Calculated properties

Task: estimate the MACE-MPA-0 (machine-learned potential) result for ErPSe4 in I41/amd (remark: doubtful: it relaxed to a cell whose proportions differ from the given one's by over 8%).
Answer: Hill shear modulus 10.72 GPa, Hill-averaged Young's modulus 28.51 GPa, single-crystal elastic constant C11 37.95 GPa, single-crystal elastic constant C12 10.80 GPa, single-crystal elastic constant C13 26.25 GPa and single-crystal elastic constant C33 82.51 GPa

Q: What does GGA-PBEsol give for Rb4NaAgLi2Te4 in I-42m?
A: The Hill shear modulus is 10.34 GPa, the Hill-averaged Young's modulus is 26.52 GPa, the single-crystal elastic constant C11 is 37.58 GPa, the single-crystal elastic constant C12 is 8.44 GPa and the single-crystal elastic constant C13 is 15.20 GPa.

Q: What does SevenNet-0 (machine-learned potential) give for GaB₂NP₂ in P3m1, trigonal (lattice parameters set to GaB₂NAs₂ values)?
A: The Hill shear modulus is 38.20 GPa, the Hill-averaged Young's modulus is 93.14 GPa, the single-crystal elastic constant C11 is 130.8 GPa, the single-crystal elastic constant C12 is 40.45 GPa, the single-crystal elastic constant C13 is 23.19 GPa and the single-crystal elastic constant C33 is 80.84 GPa.

Task: estimate the MACE-MPA-0 (machine-learned potential) result for La₂Co₃Ga in R3̄m, rhombohedral.
Answer: Hill shear modulus 24.14 GPa, Hill-averaged Young's modulus 66.68 GPa, single-crystal elastic constant C11 135.9 GPa, single-crystal elastic constant C12 60.36 GPa, single-crystal elastic constant C13 72.40 GPa and single-crystal elastic constant C33 166.5 GPa

Task: estimate the r²SCAN result for LaSr₃Pd in I4mm, tetragonal.
Answer: Hill shear modulus 10.34 GPa, Hill-averaged Young's modulus 25.85 GPa, single-crystal elastic constant C11 33.83 GPa, single-crystal elastic constant C12 13.46 GPa, single-crystal elastic constant C13 9.94 GPa and single-crystal elastic constant C33 23.95 GPa

Q: What does r²SCAN give for CsHgTlCl6 in P312?
A: The Hill shear modulus is 4.00 GPa, the Hill-averaged Young's modulus is 11.04 GPa, the single-crystal elastic constant C11 is 26.71 GPa, the single-crystal elastic constant C12 is 17.16 GPa and the single-crystal elastic constant C13 is 11.36 GPa.

Task: estimate the MACE-MPA-0+D3(BJ) (machine-learned potential) result for SrCu₂GeSe₄ in P3₂21, trigonal.
Answer: Hill shear modulus 21.13 GPa, Hill-averaged Young's modulus 55.58 GPa, single-crystal elastic constant C11 76.39 GPa, single-crystal elastic constant C12 32.88 GPa, single-crystal elastic constant C13 37.36 GPa and single-crystal elastic constant C33 84.57 GPa

Q: What does MACE-MPA-0+D3(BJ) (machine-learned potential) give for Li₂SrSe₂ in P3̄m1, trigonal?
A: The Hill shear modulus is 27.01 GPa, the Hill-averaged Young's modulus is 66.68 GPa, the single-crystal elastic constant C11 is 75.75 GPa, the single-crystal elastic constant C12 is 21.03 GPa, the single-crystal elastic constant C13 is 25.60 GPa and the single-crystal elastic constant C33 is 81.07 GPa.